We ran r²SCAN on a-W–P (76 at.% W and 24 at.% P) (remark: a learned potential made the glass; this method failed its lab check) and found that its total thermal conductivity at 300 K is 4.71 W/(m K), its electronic thermal conductivity at 300 K is 4.19 W/(m K) and its vibrational thermal conductivity at 300 K is 0.52 W/(m K).
When amorphous Cu56Y21Si15Al8 is calculated with r²SCAN (remark: a learned potential made the glass; this method failed its lab check), the total thermal conductivity at 300 K is 4.56 W/(m K), the electronic thermal conductivity at 300 K is 4.06 W/(m K) and the vibrational thermal conductivity at 300 K is 0.50 W/(m K).
We ran r²SCAN on a-Ni–W–Si (68 at.% Ni, 5 at.% W and 27 at.% Si) (remark: a learned potential made the glass; some cells are partly ordered; this method failed its lab check) and found that its total thermal conductivity at 300 K is 6.04 W/(m K), its electronic thermal conductivity at 300 K is 5.26 W/(m K) and its vibrational thermal conductivity at 300 K is 0.78 W/(m K).
We ran r²SCAN on a-ZrB (atomic ratio Zr:B = 80:20) (remark: a learned potential made the glass; this method failed its lab check) and found that its total thermal conductivity at 300 K is 4.92 W/(m K), its electronic thermal conductivity at 300 K is 4.34 W/(m K) and its vibrational thermal conductivity at 300 K is 0.58 W/(m K).
We ran r²SCAN on amorphous Ni70Pd30 (remark: a learned potential made the glass; some cells are partly ordered; this method failed its lab check) and found that its total thermal conductivity at 300 K is 13.0 W/(m K), its electronic thermal conductivity at 300 K is 12.1 W/(m K) and its vibrational thermal conductivity at 300 K is 0.87 W/(m K).
We ran r²SCAN on a-Mo–Si–B (62 at.% Mo, 10 at.% Si and 28 at.% B) (remark: a learned potential made the glass; this method failed its lab check) and found that its total thermal conductivity at 300 K is 5.42 W/(m K), its electronic thermal conductivity at 300 K is 4.75 W/(m K) and its vibrational thermal conductivity at 300 K is 0.67 W/(m K).
When melt-quenched amorphous WTaB (atomic ratio W:Ta:B = 50:10:40) is calculated with r²SCAN (remark: a learned potential made the glass; this method failed its lab check), the total thermal conductivity at 300 K is 4.73 W/(m K), the electronic thermal conductivity at 300 K is 4.22 W/(m K) and the vibrational thermal conductivity at 300 K is 0.51 W/(m K).
When a-W–Mo–Ta (59 at.% W, 33 at.% Mo and 8 at.% Ta) is calculated with r²SCAN (remark: a learned potential made the glass; some cells are partly ordered; this method failed its lab check), the total thermal conductivity at 300 K is 6.46 W/(m K), the electronic thermal conductivity at 300 K is 5.86 W/(m K) and the vibrational thermal conductivity at 300 K is 0.60 W/(m K).